Calculated properties

| Compound | System | Functional | Remark | Energy of the conduction valley at L relative to the band edge (undoped host) [eV] | Change on doping in the energy of the conduction valley at L relative to the band edge [eV] |
|---|---|---|---|---|---|
| ZnTe (F-43m) with Al replacing 3.12% of the Zn atoms (5.6×10²⁰ cm⁻³) | neutral dopants in a periodic supercell, lattice constants fixed at the undoped r2SCAN+rVV10 values, without SOC | HSE06 on r2SCAN geometries | not checked against measurements | 0.396 | 0.004 |
| GaAs (F-43m) with Sn on 6.25% of the As sites (1.4×10²¹ cm⁻³) | periodic array of neutral dopants, at the undoped r2SCAN lattice, no spin-orbit coupling | LAK on r2SCAN geometries | not checked against measurements | 0.276 | -0.029 |